Calculated properties

Within PBEsol, TiO2 (0 0 1) (space group No. 62) (9.0 Å film) is found to have a mean nearest-neighbor separation of 1.839 Å, a film thickness (nucleus to nucleus) of 7.750 Å and a shortest interatomic distance d_min of 1.786 Å.
Within LDA, the (1 1 0) face of sinoite (Si2N2O) (4.7 Å film) is found to have a mean nearest-neighbor separation of 1.630 Å, a film thickness (nucleus to nucleus) of 3.074 Å and a shortest interatomic distance d_min of 1.601 Å.
Within PBEsol, In2ScYN4 (0 1 0) (space group No. 8) (8.3 Å film) is found to have a mean nearest-neighbor separation of 2.172 Å, a film thickness (nucleus to nucleus) of 6.660 Å and a shortest interatomic distance d_min of 2.004 Å.
gamma′-Co3Ta (1 1 1) (4.1 Å film) was studied in PBEsol, where its mean nearest-neighbor separation equals 2.419 Å, its film thickness (nucleus to nucleus) equals 1.948 Å and its shortest interatomic distance d_min equals 2.419 Å.
The (11-20) surface of TaNbC2 (space group P-6m2) (3.7 Å film) was studied in PBEsol, where its mean nearest-neighbor separation equals 2.053 Å, its film thickness (nucleus to nucleus) equals 2.890 Å and its shortest interatomic distance d_min equals 1.997 Å.
1H-AlCaSi (11-20) (space group No. 187) (6.3 Å film) was studied in PBE, where its mean nearest-neighbor separation equals 2.676 Å, its film thickness (nucleus to nucleus) equals 4.396 Å and its shortest interatomic distance d_min equals 2.429 Å.
rhombohedral Sb (0001) (7.4 Å film) was studied in PBEsol, where its mean nearest-neighbor separation equals 2.911 Å, its film thickness (nucleus to nucleus) equals 5.216 Å and its shortest interatomic distance d_min equals 2.911 Å.
Within PBEsol, W2TiCN2 (11-20) (space group No. 187) (8.6 Å film) is found to have a mean nearest-neighbor separation of 2.082 Å, a film thickness (nucleus to nucleus) of 7.001 Å and a shortest interatomic distance d_min of 1.961 Å.
Within PBE, a (110) film of CoNiSi2 (about 9 Å thick ({110} on the underlying tetragonal axes), with Cu for the outermost Co) is found to have a mean nearest-neighbor separation of 2.322 Å, a thickness d from the bottommost to the topmost atom of 7.061 Å and a distance from a substituted site to the nearest host atom in the film of 2.337 Å.
Within rVV10, a nanosheet of Ni3VTe8 (space group No. 12) (1 layer) is found to have a mean nearest-neighbor separation of 2.620 Å, a thickness d from the bottommost to the topmost atom of 3.296 Å, a cell parameter a of 3.769 Å and a b of 12.97 Å.
Ge3STe2 (0 1 0) (space group No. 8) (8.1 Å film) was studied in PBEsol, where its mean nearest-neighbor separation equals 2.606 Å, its film thickness (nucleus to nucleus) equals 6.461 Å and its shortest interatomic distance d_min equals 2.429 Å.
Ge2SiN4 (0 1 0) (space group No. 11) (4.5 Å film) was studied in PBEsol, where its mean nearest-neighbor separation equals 1.733 Å, its film thickness (nucleus to nucleus) equals 3.743 Å and its shortest interatomic distance d_min equals 1.624 Å.
IrTiSi2 (0 1 0) (space group No. 26) (4.6 Å film) was studied in r²SCAN, where its mean nearest-neighbor separation equals 2.422 Å, its film thickness (nucleus to nucleus) equals 3.832 Å and its shortest interatomic distance d_min equals 2.337 Å.
ordered Zr0.5Ti0.5GeSi (1 1 0) (space group No. 22) (6.6 Å film) was studied in PBE, where its mean nearest-neighbor separation equals 2.534 Å, its film thickness (nucleus to nucleus) equals 6.232 Å and its shortest interatomic distance d_min equals 2.453 Å.
Within PBEsol, bcc W (1 1 1) (6.4 Å film) is found to have a mean nearest-neighbor separation of 2.619 Å, a film thickness (nucleus to nucleus) of 5.059 Å and a shortest interatomic distance d_min of 2.530 Å.
Within PBEsol, VAlC2 (10-10) (space group No. 186) (14.3 Å film) is found to have a mean nearest-neighbor separation of 1.918 Å, a film thickness (nucleus to nucleus) of 12.93 Å and a shortest interatomic distance d_min of 1.836 Å.
The (110) surface of rock-salt HfN (space group Fm-3m) (4.8 Å film) was studied in PBE, where its mean nearest-neighbor separation equals 2.215 Å, its film thickness (nucleus to nucleus) equals 3.062 Å and its shortest interatomic distance d_min equals 2.213 Å.
The (111) surface of CuAl3 (space group Pm-3m) (4.5 Å film) was studied in PBEsol, where its mean nearest-neighbor separation equals 2.707 Å, its film thickness (nucleus to nucleus) equals 2.384 Å and its shortest interatomic distance d_min equals 2.707 Å.
V2C (10-10) (space group No. 164) (5.0 Å film) was studied in PBEsol, where its mean nearest-neighbor separation equals 1.959 Å, its film thickness (nucleus to nucleus) equals 3.587 Å and its shortest interatomic distance d_min equals 1.933 Å.
B2 AlIr (1 1 0) (space group No. 221) (16.9 Å film) was studied in PBEsol, where its mean nearest-neighbor separation equals 2.542 Å, its film thickness (nucleus to nucleus) equals 15.07 Å and its shortest interatomic distance d_min equals 2.479 Å.
ordered W0.5Mo0.5Si2 (1 0 0) (space group No. 12) (11.8 Å film) was studied in PBE, where its mean nearest-neighbor separation equals 2.565 Å, its film thickness (nucleus to nucleus) equals 10.30 Å and its shortest interatomic distance d_min equals 2.528 Å.
Within PBE+D3(BJ), a nanosheet of YLaC2I2 (space group No. 8) (2 layers) is found to have a mean nearest-neighbor separation of 2.302 Å, a thickness d from the bottommost to the topmost atom of 17.78 Å and a mean spacing of neighbouring layers of 10.58 Å.
The (100) surface of NbAs (space group I41md) (6.9 Å film) was studied in PBEsol, where its mean nearest-neighbor separation equals 2.541 Å, its film thickness (nucleus to nucleus) equals 5.562 Å and its shortest interatomic distance d_min equals 2.466 Å.
A nanosheet of CrSnTe3 was studied in LDA, where its mean nearest-neighbor separation equals 2.701 Å, its thickness d from the bottommost to the topmost atom equals 3.368 Å, its cell parameter a equals 6.880 Å and its average distance between Sn and its 4 nearest neighbours equals 2.750 Å.